Computed values

According to DFT (r2SCAN), a scandium substitutional on tin (Sc<sub>Sn</sub>) in inverse spinel zinc orthostannate (space group P4<sub>1</sub>22, #91) has a Bader charge of the Sc atom (defect charge +1) of 2.07 e and a Bader charge of the Sc atom (defect charge -1) of 2.10 e. At the DFT (r2SCAN) level, a scandium substitutional on gallium (Sc<sub>Ga</sub>) in Al<sub>3</sub>GaP<sub>4</sub> (space group P-43m, #215) (chemically ordered alloy) shows a Bader charge of the Sc atom (defect charge 0) of 1.73 e. According to DFT (r2SCAN), a scandium substitutional on aluminum (Sc<sub>Al</sub>) in normal spinel magnesium aluminate has a Bader charge of the Sc atom (defect charge 0) of 2.07 e.